Simulation summary

According to ωB97M-V//ωB97X-D3(BJ), the gas-phase dissociation GaMe2(NH3)⁻ (in loosely held pieces) → GaMe2⁻ + NH3 (remark: not checked against measurements) has an energy of dissociation at 0 K of 0.22 eV.
At the ωB97M-V//ωB97X-D3(BJ) level, loss of Cl⁺ from gas-phase SiFCl$_2$⁺ leaving neutral SiFCl (remark: not checked against measurements) shows an energy of dissociation at 0 K of 7.55 eV.
At the ωB97M-V//ωB97X-D3(BJ) level, the gas-phase dissociation BMe2(OSiMe3)⁺ → BMe2 + OSiMe3⁺ (rearranged) (remark: not checked against measurements) shows an energy of dissociation at 0 K of 3.38 eV.
At the ωB97M-V//ωB97X-D3(BJ) level, the gas-phase dissociation Zn(NHtBu)⁺ → Zn⁺ + NHtBu (remark: not checked against measurements; the ion is at best metastable) shows an energy of dissociation at 0 K of 2.77 eV.
According to ωB97M-V//ωB97X-D3(BJ), the gas-phase dissociation VCl3I⁺ → VCl3 + I⁺ (remark: not checked against measurements; unsure, as CCSD(T) disagrees; includes a large, rough spin-orbit shift) has an energy of dissociation at 0 K of 2.44 eV.
At the ωB97M-V//ωB97X-D3(BJ) level, the dissociation of CoBr$_3$⁻ into CoBr$_2$ and Br⁻ in the gas phase (remark: not checked against measurements) shows an energy of dissociation at 0 K of 2.45 eV.
According to ωB97M-V//ωB97X-D3(BJ), the gas-phase dissociation As(OEt)3⁻ → As(OEt)2⁻ + OEt (remark: not checked against measurements; a structure keeps a stray imaginary mode; the ion is at best metastable) has an energy of dissociation at 0 K of 2.00 eV.
At the ωB97M-V//ωB97X-D3(BJ) level, the gas-phase dissociation SiMe3Et⁺ → SiMe3⁺ + C2H5 (remark: not checked against measurements) shows an energy of dissociation at 0 K of 1.08 eV.
According to ωB97M-V//ωB97X-D3(BJ), the dissociation of HfF$_3$(NH$_2$)⁻ into HfF$_2$(NH$_2$) and F⁻ in the gas phase (remark: not checked against measurements) has an energy of dissociation at 0 K of 3.63 eV.
At the ωB97M-V//ωB97X-D3(BJ) level, MoO$_2$⁺ → MoO⁺ + O (gas phase) (remark: not checked against measurements; a ground state's spin is unsure) shows an energy of dissociation at 0 K of 5.15 eV.
At the ωB97M-V//ωB97X-D3(BJ) level, the gas-phase dissociation Si(OtBu)3⁺ → Si(OtBu)2⁺ + OtBu (remark: not checked against measurements) shows an energy of dissociation at 0 K of 5.54 eV.
At the ωB97M-V//ωB97X-D3(BJ) level, loss of Br⁺ from gas-phase SbHBr⁺ leaving neutral SbH (remark: not checked against measurements) shows an energy of dissociation at 0 K of 5.93 eV.
According to ωB97M-V//ωB97X-D3(BJ), the gas-phase dissociation Cu(acac)(CNMe)⁺ → Cu(acac) + CNMe⁺ (CNMe: methyl isocyanide, acac: acetylacetonato) (remark: not checked against measurements; the double hybrid and the other functionals disagree) has an energy of dissociation at 0 K of 6.20 eV.
At the ωB97M-V//ωB97X-D3(BJ) level, the dissociation of TiH$_2$⁻ into TiH and H⁻ in the gas phase (remark: not checked against measurements; a ground state's spin is unsure) shows an energy of dissociation at 0 K of 2.53 eV.
According to ωB97M-V//ωB97X-D3(BJ), the gas-phase dissociation WCpH2⁺ → WCpH + H⁺ (remark: not checked against measurements) has an energy of dissociation at 0 K of 9.70 eV.
According to ωB97M-V//ωB97X-D3(BJ), the dissociation of GeCl$_4$⁻ into GeCl$_3$ and Cl⁻ in the gas phase (remark: not checked against measurements) has an energy of dissociation at 0 K of 2.11 eV.
At the ωB97M-V//ωB97X-D3(BJ) level, the gas-phase dissociation Ta(iPr)F4⁺ → Ta(iPr)F3⁺ (rearranged) + F (remark: not checked against measurements) shows an energy of dissociation at 0 K of 3.73 eV.
According to ωB97M-V//ωB97X-D3(BJ), loss of F⁺ from gas-phase CHF$_2$CF$_2$CH$_2$F⁺ leaving neutral CHF$_2$CF$_2$CH$_2$ (parent molecule: 1,1,2,2,3-pentafluoropropane) (remark: not checked against measurements) has an energy of dissociation at 0 K of 10.92 eV.
According to ωB97M-V//ωB97X-D3(BJ), the gas-phase dissociation SnCl3(OEt)⁻ → SnCl2(OEt) + Cl⁻ (remark: not checked against measurements) has an energy of dissociation at 0 K of 2.22 eV.
According to ωB97M-V//ωB97X-D3(BJ), the gas-phase dissociation TaMeCl⁺ → TaMe + Cl⁺ (remark: not checked against measurements) has an energy of dissociation at 0 K of 10.70 eV.
According to ωB97M-V//ωB97X-D3(BJ), the breakup of free BCl$_2$(NCO)⁺ into the NCO⁺ fragment ion and its neutral partner BCl$_2$ (remark: not checked against measurements) has an energy of dissociation at 0 K of 6.21 eV.
At the ωB97M-V//ωB97X-D3(BJ) level, loss of Cl⁺ from gas-phase MoCl$_2$⁺ leaving neutral MoCl (remark: not checked against measurements) shows an energy of dissociation at 0 K of 8.23 eV.
At the ωB97M-V//ωB97X-D3(BJ) level, the gas-phase dissociation AlMe2(AsH3)⁺ → AlMe2 + AsH3⁺ (remark: not checked against measurements) shows an energy of dissociation at 0 K of 4.81 eV.
At the ωB97M-V//ωB97X-D3(BJ) level, the gas-phase dissociation MoCl4(PMe3)⁻ → MoCl4⁻ + PMe3 (remark: not checked against measurements; far from the other functionals) shows an energy of dissociation at 0 K of 1.34 eV.
According to ωB97M-V//ωB97X-D3(BJ), CHF$_2$I⁻(g, loosely bound complex) → CHF$_2$(g) + I⁻(g) (remark: not checked against measurements) has an energy of dissociation at 0 K of 0.42 eV.
At the ωB97M-V//ωB97X-D3(BJ) level, the gas-phase dissociation PhSH⁺ → C6H5S (SMILES [S]c1ccccc1) + H⁺ (parent molecule: benzenethiol) (remark: not checked against measurements) shows an energy of dissociation at 0 K of 8.64 eV.
According to ωB97M-V//ωB97X-D3(BJ), the gas-phase dissociation GeH2(NCMe)⁻ (in loosely held pieces) → GeH2⁻ + MeCN (NCMe: acetonitrile) (remark: not checked against measurements) has an energy of dissociation at 0 K of 0.48 eV.
According to ωB97M-V//ωB97X-D3(BJ), the breakup of free C$_2$H$_5$Cl⁺ into the CH$_3$⁺ fragment ion and its neutral partner CH$_2$Cl (parent molecule: chloroethane) (remark: not checked against measurements) has an energy of dissociation at 0 K of 2.70 eV.
According to ωB97M-V//ωB97X-D3(BJ), the gas-phase dissociation Si(OMe)2(OtBu)⁺ → Si(OMe)(OtBu) + OCH3⁺ (rearranged) (remark: not checked against measurements) has an energy of dissociation at 0 K of 4.13 eV.
According to ωB97M-V//ωB97X-D3(BJ), the gas-phase dissociation GeHEt⁺ → GeH⁺ + C2H5 (remark: not checked against measurements) has an energy of dissociation at 0 K of 2.04 eV.
According to ωB97M-V//ωB97X-D3(BJ), the reaction AgI⁺(g) → Ag⁺(g) + I(g) (remark: not checked against measurements; includes a large, rough spin-orbit shift) has an energy of dissociation at 0 K of 1.23 eV.
At the ωB97M-V//ωB97X-D3(BJ) level, the gas-phase dissociation GaMe2(OSiMe3)⁻ → GaMe2⁻ + OSiMe3 (remark: not checked against measurements) shows an energy of dissociation at 0 K of 4.01 eV.